When S in place of Al at the NiAl(110)/AlN(000-1) (wurtzite, N-terminated) coincidence interface (solute on an Al site 0.9 Å from the interface, one per 0.93 nm², 8:11 cell match, 12.4° rotation, AlN strain 3.7% and -2.7%) is calculated with r2SCAN (remark: not checked against measurements; an idealized interface, with no sites tried inside the AlN), the segregation energy from a substitutional site in bulk NiAl (negative if bound) is -1.90 eV.
When one impact of a neutral 5 eV O atom on pristine (100) facet of TiN (impacting along the normal, in-plane distances 1.08 Å from the uppermost N and 1.12 Å from Ti 0.2 Å below the top, at 0 K, when the force on the projectile peaks) is calculated with r2SCAN (remark: not checked against measurements; one trajectory, not a mean), the potential energy (relative to the slab at rest and the projectile far away) is 1.73 eV.
When the Mo(110)/w-Al<sub>0.67</sub>Sc<sub>0.33</sub>N(0001)/Mo(110) capacitor in short circuit (8 cation planes thick, ordered alloy with zigzag chains of the rarer cation, bcc Mo strained to fit the film, abrupt single-domain model, with Ru in place of the metal of the electrode's first plane at its top interface, at the top electrode) is calculated with RPBE on r2SCAN+rVV10 geometries (remark: the same calculation in r2SCAN+rVV10 missed its lab check; an electrode reconstructed; includes any change in the interface's bonding), the change in the electron barrier on polarization switching (pointing away from the electrode minus toward it) is 0.22 eV.
When a freestanding 1.14-nm-thick (100)-oriented thin film of Rh (Fm-3m, No. 225) (6 layers of atoms, upper face decorated with ordered chlorine adatoms at an areal density of 6.9 nm⁻²) is calculated with r2SCAN (remark: magnetic here, unlike the bulk, perhaps spuriously), the height of Cl above the film's highest atom is 1.68 Å and the shortest distance from adsorbed Cl to Rh is 2.54 Å.
When the reaction NH3 → NH2* + H* (dissociative adsorption) on pristine Ti(0001) surface (surface supercell of 1.19 nm²) is calculated with r2SCAN+rVV10 (remark: not checked against measurements; r2SCAN+rVV10's magnetism here may be an artefact), the adsorption energy before reaction (negative if bound) is -1.00 eV, the reaction energy (from the separated reactants to the product) is -2.55 eV and the reaction energy (from the separated reactants to the product, at the best site found) is -2.94 eV.
When a surface Ga atom (bonded to 3 N, and to Cl of the adsorbate; 1.9 Å below the adsorbate-free surface's top heavy atom) beside reacted SiMe3Cl (split into C3H10OSi (with OH from the slab, with no bond to the surface) and Cl (on Ga)) on GaN(0001) with H<sub>2</sub>O adsorbed on a quarter of the first-layer Ga atoms and OH on all the others (0.95 nm⁻² coverage) is calculated with PBEsol ΔSCF on r2SCAN+rVV10 geometries (remark: its lab check passed, but had no case like this; the slab has an unscreened polarization field; the surface is metastable, as it has a lower form; the slab's own field lowers the top's lines by roughly 0.2 eV against the substrate's; its calibration, in a metal, may not carry over; other products may be lower), the core-level Ga 2p3/2 binding energy (from the vacuum level of the adsorbate-free surface, calibrated to one measured line) is 1122.13 eV.
We ran binary-encounter-Bethe (BEB) theory on G0W0 levels//ωB97X-D3(BJ) on gaseous TiF3 (name: titanium trifluoride) (remark: not checked against measurements) and found that its peak total electron-impact ionization cross section is 6.90 Å² and its electron energy at the peak of the ionization cross section is 114 eV.
When the band of the rock of CH3 bonded to Si (the highest in wavenumber of 3 such; 3 modes per cell) at the reacting site before the step O-SiMe3* + HfCl4 → O-HfCl3* + SiMe3Cl (earlier: SiMe3(NMe2) binds at O-H and loses NMe2 as HNMe2) on Q³ α-cristobalite SiO<sub>2</sub>(101) surface (4.9 SiOH nm⁻²) (simulation cell of 1.6 nm²) is calculated with r2SCAN+rVV10 (remark: such values missed their lab check in r2SCAN+rVV10), the harmonic wavenumber of the band's lowest mode is 852 cm-1, the harmonic wavenumber of the band's highest mode is 875 cm-1, the harmonic wavenumber (as seen by a field normal to the surface) is 875 cm-1 and the harmonic wavenumber (as seen by a field parallel to the surface) is 855 cm-1.
When PdSi (Pnma, No. 62) (MnP prototype, b < a < c setting, [100] tensile loading, other stresses relaxed to zero) is calculated with r2SCAN, the Young's modulus (at small strain) is 178 GPa.
When an O atom (neighbours Zn at 1.95 Å (which has 4 O), In at 2.14 Å (6 O), In at 2.15 Å (5 O), In at 2.47 Å (6 O)) in amorphous In-Zn-O with In:Zn = 5:1 (quenched sample no. 1, free of defects, convolved with a 1 eV broadening function, energies calibrated on the observed peak of ZnO) is calculated with r2SCAN with half a core hole (remark: such values missed their lab check; a learned potential made the glass), the onset of the O K-edge absorption (where the cross-section reaches 0.25 Mb) is 531.34 eV, the centroid of the O K-edge absorption (over 528 to 548 eV) is 538.57 eV, the peak energy of the O K-edge absorption (1st of 3 peaks) is 533.5 eV, the peak energy of the O K-edge absorption (2nd of 3 peaks) is 536.3 eV and the peak energy of the O K-edge absorption (3rd of 3 peaks) is 540.3 eV.
We ran r2SCAN+rVV10 on the etch step F2(g) → 2 F (together on 1 Se) (F2 breaking its F-F bond) on monolayer MoSe2 (in-plane cell area of 1.51 nm²) (remark: not checked against measurements) and found that its reaction energy (from the separated reactants to the product) is -2.18 eV.
When the ligand transfer F* + SiBr4 → Br* + SiFBr3, which hands Br to a top In atom (originally bonded to 3 O and 3 F) on F-terminated bixbyite In<sub>2</sub>O<sub>3</sub>(111) (3.4 F nm⁻²) (cell area 1.78 nm²) is calculated with HSE06-D3(BJ)//r2SCAN+rVV10 (remark: r2SCAN+rVV10 missed its lab check on barriers; a higher saddle may lie on the way; a lower path may exist; the barrier may be largely the molecule's release from another site; the reagent may bind far more strongly at the surface's O), the activation barrier (from the adsorbed state) is 1.18 eV and the overall barrier (largest rise from any state to a later one, desorption included) is 1.18 eV.
We ran harmonic transition-state theory on rev-vdW-DF2 on the elementary step CH<sub>3</sub>CH(CH<sub>3</sub>)OH* → CH<sub>3</sub>CH(CH<sub>2</sub>)OH* + H* on Mo(110) precovered with 2.3 cyclopentadienyl groups per nm² (A = 1.75 nm²) (remark: this method missed its lab check on clean surfaces' barriers; may be too fast, as any rise to the separated fragments isn't counted) and found that its log10 of the forward rate constant in s⁻¹ (200 °C) is 6.4, its log10 of the forward rate constant in s⁻¹ (300 °C) is 7.5 and its log10 of the forward rate constant in s⁻¹ (400 °C) is 8.3.
When the mean spectrum of 8 random O atoms in amorphous In-Zn-O with In:Zn = 2:1 (quenched sample no. 3, free of defects, convolved with a 1 eV broadening function, energies calibrated on the observed peak of ZnO) is calculated with LAK with a full core hole on r2SCAN geometries (remark: such values missed their lab check; a learned potential made the glass), the onset of the O K-edge absorption (where the cross-section reaches 0.25 Mb) is 531.55 eV, the centroid of the O K-edge absorption (over 528 to 548 eV) is 538.38 eV and the peak energy of the O K-edge absorption (the only peak) is 533.3 eV.
We ran r2SCAN+rVV10 on an N atom (bonded to 2 C and Ta, and to Si of the surface; N-C 1.49 to 1.50 Å, N-Ta 2.25 Å, N-surface Si 1.87 Å) of intact adsorbed Ta(NMe2)5 on β-Si<sub>3</sub>N<sub>4</sub> (0001) surface without adsorbates (0.67 nm⁻² coverage) (remark: the surface is metastable, as it has a lower form; at best metastable, as a reacted form is lower) and found that its height above the adsorbate-free surface's top heavy atom is 1.5 Å.
We ran r2SCAN on an O atom (bonded to 3 Ga; 3.63 Å from the defect) at an O vacancy (charge +2; the missing O was bonded to 3 Ga; nearest metals Ga at 2.1 Å, Ga at 2.4 Å, Ga at 3.0 Å, Ga at 3.1 Å and Ga at 3.6 Å) in amorphous In-Ga-O with In:Ga = 1:5 (remark: such values missed their lab check; a learned potential made the glass; includes a lasting rearrangement of the glass) and found that its quadrupole coupling C_Q of ¹⁷O is 5.77 MHz and its field-gradient asymmetry η is 0.39.
We ran DD-PBE0 on HSE06 geometries on a substitutional Ti impurity at the B site in BN (F-43m, No. 216) (charge 0, spin 1/2, about D2d symmetry, nucleus: B with 4 N at 1.56 to 1.57 Å, 3.61 Å from the atom with the most spin, mean of 4 alike) and found that its isotropic ¹¹B hyperfine coupling a is 0.14 MHz, its axial ¹¹B hyperfine coupling b (A∥ = a + 2b) is 0.59 MHz, its quadrupole coupling eQVzz/h of ¹¹B is -0.05 MHz and its net spin on the atom (in its Voronoi cell) is 0.000 electrons.
When an O atom (bonded to 1 Nb at 1.98 Å and 3 Ru at 2.14 to 2.20 Å; bonded to the added Nb; 1.5 Å outside the electrode's outer plane) at Nb on Si's site (2.5 Å into the amorphous SiO2 from the electrode's outer plane) in a stack of amorphous SiO<sub>2</sub> sandwiched between Ru(0001) electrodes with 1.1 additional O atoms/nm² is calculated with r2SCAN ΔSCF (remark: atoms' shifts narrowly missed their lab check; one small model of the interface), the core-level O 1s binding-energy shift (relative to the same atom without the defect) is 0.00 eV.
When the Ge-N bond-breaking reaction in wet etching of an oxidized germanium nitride surface (modeled as the cluster GeF<sub>3</sub>-NH<sub>2</sub>) by aqueous OH⁻ (associative pathway, 3 additional explicit waters, etchant concentration 1 mol/L) is calculated with PBE0-D3(BJ)/SMD//B3LYP-D4 (remark: this method missed its lab check; the change with temperature is unreliable), the log10 of the Eyring rate per bond in s⁻¹ (80 °C, 1 mol/L of etchant) is 6.0.
When Au on Si's site next to interstitial Na in diamond cubic Si (Fd-3m) (net spin 0 μB at charge 0 and 1 μB at charge -1, in a metastable form at charge 0) is calculated with r2SCAN (remark: the spin is unsure; a lower electronic state was found; such values missed their lab check), the emission width at 0 K (electron capture at charge 0) is 0.07 eV.
We ran PBEsol on HSE06 geometries on a substitutional Y impurity at the Zr site adjacent to a substitutional Y impurity at the Zr site in zircon-type ZrSiO<sub>4</sub> (charge -1, spin 1/2, about Cs symmetry, nucleus: Zr with 8 O at 2.12 to 2.30 Å, 4.1 Å from the atom with the most spin) and found that its quadrupole coupling eQVzz/h of ⁹¹Zr is -21.8 MHz and its net spin on the atom (in its Voronoi cell) is -0.001 electrons.
When the removal of one surface atom as SiCl(g) on Cl-for-H exchanged 4H-SiC(0001) (12.2 per nm²) starting from one H on every top Si (cell area 0.98 nm²) is calculated with rev-vdW-DF2//r2SCAN+rVV10 (remark: not checked against measurements; a rebuilt layer, which a real surface needn't reach; an upper bound; on the hexagonally stacked one of this polytype's two terraces), the removal energy (at the easiest site found, with any ligands taken from the surface) is 8.13 eV.
When a Ga atom (bonded to 4 O; 2.58 Å from the defect) at interstitial H (charge -1; as a hydroxyl; nearest metals Ga at 2.3 Å, In at 2.4 Å, Ga at 2.6 Å, In at 2.6 Å and In at 3.4 Å) in amorphous In-Ga-O with In:Ga = 3:1 is calculated with r2SCAN (remark: not checked against measurements; a learned potential made the glass; it may ionize in a larger cell; metals trap two of the electrons, and in HSE06 such forms are almost never as stable as charge +1; without the cell's charged background, about 0.2 eV higher per unit of positive charge; with the core hole its sign may differ), the initial-state Ga 1s binding-energy shift (relative to its element's mean in the defect-free film) is -0.07 eV and the initial-state Ga 1s binding-energy shift (relative to the same atom without the defect) is 0.02 eV.
When C on O's site next to Ta on Hf's site in HfZrO4 (Pc) (polar orthorhombic phase, Hf and Zr in alternate (001) planes, charge 0, spin 1/2, on the O site with 2 Hf and 1 Zr at a mean 2.11 Å, about C1 symmetry, nucleus: C with 1 Ta at 1.97 Å, 1 Hf at 2.23 Å and 1 Zr at 2.26 Å, part of the defect and with the most spin) is calculated with HSE06 (remark: this charge is never the stable one), the isotropic ¹³C hyperfine coupling a is 33.1 MHz, the axial ¹³C hyperfine coupling b (A∥ = a + 2b) is 53.6 MHz, the net spin on the atom (in its Voronoi cell) is 0.676 electrons, the net s spin on the atom (in its PAW sphere) is 0.016 electrons and the net p spin on the atom (in its PAW sphere) is 0.312 electrons.